According to RPBE//rev-vdW-DF2, the reaction TaNI* → TaN* + I* on N-terminated ε-TaN(10-11) has a transition-state energy relative to the adsorbed reactant of 0.37 eV.
According to rev-vdW-DF2, the reaction BOCH(CH2N(CH3)2)(CH3)* → dmap* + B* on Ni(111) (dmap: 1-dimethylamino-2-propoxide) (remark: this method missed its lab check) has a transition-state energy relative to the adsorbed reactant of 2.34 eV.